| crystal | symmetry | system | functional | remark | result |
|---|---|---|---|---|---|
| monoclinic ZrO2 | - | defect pair of carbon replacing oxygen and carbon replacing oxygen, charge +1, spin 1/2, on the O site with 3 Zr at a mean 2.09 Å and the O site with 3 Zr at a mean 2.09 Å, about C1 symmetry, nucleus: Zr with 6 O at 2.06 to 2.22 Å and 1 C at 2.38 Å, 2.38 Å from the atom with the most spin | HSE | hardly checked against measurements for such a metal; much of the isotropic part may be the PAW potential's error; the isotropic part is numerically unsure by about 3 MHz; the orbital term is left out, and may be large; the isotropic part lacks core polarization | smallest-magnitude principal value of the ⁹¹Zr hyperfine tensor 7.71 MHz; ⁹¹Zr principal hyperfine coupling constant of intermediate magnitude 14.6 MHz; ⁹¹Zr principal hyperfine coupling constant of largest magnitude 16.5 MHz |
| c-Si | - | defect pair of a substitutional sulfur impurity and nickel in an interstitial position, charge +2, atom: S with 1 Ni at 2.16 Å and 3 Si at 2.31 to 2.55 Å, part of the defect | r2SCAN ΔSCF | such values missed their lab check, which had only other elements; one k-point can split like atoms by about 0.3 eV; less sure, as charge may have moved towards the hole | S 2p XPS chemical shift vs. S on the Si site (q = 0) 1.03 eV; S 2p XPS shift due to final-state effects (referenced to sulfur substituting for silicon in the 0 charge state) 0.15 eV |
| 4H-SiC | P63mc, #186 | defect pair of antisite carbon on the silicon sublattice and chlorine replacing carbon, 4H polytype, charge 0, spin 1/2, on the hexagonal site of C and the quasi-cubic site of Si, about Cs symmetry, nucleus: Si with 4 C at 1.88 to 1.91 Å and 1 Si at 2.65 Å, 2.65 Å from the atom with the most spin, mean of 2 alike | DD-PBE0 on HSE06 geometries | - | integrated spin magnetization in the atom's Voronoi volume 0.056 electrons |
| surface-fluorinated rutile-type SnO2(110) with an areal F density of 9.3 nm⁻² | - | ligand transfer F* + Hhfac → hfac* + HF, which hands hfac to a top Sn atom (originally bonded to 5 O and 1 F), simulation cell with a 1.29 nm² cross-section parallel to the surface | r2SCAN+rVV10 | not checked against measurements; its electronic state is in doubt; sensitive to the slab's thickness | ΔE_rxn (separated reactants → separated products) 0.45 eV; desorption energy of the gaseous reaction product 0.45 eV |
| the reaction Mo(CH2CHCHCH2)3* → Mo(CH2CHCHCH2)2(CH2CHCCH2)* + H* on Mo(110) precovered with 11.4 H per nm² | - | 1.75 nm² cell | rev-vdW-DF2 | this method missed its lab check on clean surfaces' barriers | forward activation barrier from the adsorbed reactant 0.57 eV; energy of the activated complex relative to the reactant in the gas phase -2.62 eV |
| a-InGaO (In:Ga = 1:5) | - | O atom (bonded to 1 In and 2 Ga; 3.33 Å from the defect) at interstitial H (charge +1; as a hydroxyl; nearest metals Ga at 2.3 Å, In at 2.6 Å, Ga at 2.7 Å, In at 2.9 Å and In at 2.9 Å) | r²SCAN | such values missed their lab check; a learned potential made the glass; the sign means little, as η is near 1 | C_Q(¹⁷O) 5.22 MHz; quadrupolar asymmetry parameter ηQ 0.96 |
| CoPtO2 | R-3m, #166 | - | HSE | not checked against measurements | spin-summed Fermi surface area 13.4 Å⁻²; average Fermi velocity 14.1 ×10⁵ m/s; N(EF) 0.0600 states/(eV atom) |
| wurtzite GaN | - | defect pair of calcium replacing gallium and beryllium in an interstitial position, charge +1, atom: N with 1 Be at 1.59 Å, 3 Ga at 1.98 Å and 1 Ca at 2.29 Å, 1.6 Å from the defect | PBEsol ΔSCF on r2SCAN geometries | such values missed their lab check | change in nitrogen 1s binding energy from its perfect-crystal value 0.43 eV |